Calculated properties

| crystal | space group | functional | remark | result |
|---|---|---|---|---|
| Ag2HgSiSe3S | Cm, monoclinic | r²SCAN+rVV10 and r²SCAN | signs depend on the cell's orientation | piezoelectric stress coefficient e11 0.75 C/m2; piezoelectric stress coefficient e12 -0.54 C/m2; piezoelectric stress coefficient e13 -0.16 C/m2; piezoelectric stress coefficient e15 -0.33 C/m2; piezoelectric stress coefficient e24 0.13 C/m2; piezoelectric stress coefficient e26 -0.29 C/m2 |
| ordered W0.25Mo0.75Te0.5Se1.5 | P3m1, trigonal | r²SCAN+rVV10 and r²SCAN | signs depend on the cell's orientation | piezoelectric stress coefficient e15 0.00 C/m2; piezoelectric stress coefficient e22 0.09 C/m2; piezoelectric stress coefficient e31 0.00 C/m2; piezoelectric stress coefficient e33 -0.01 C/m2 |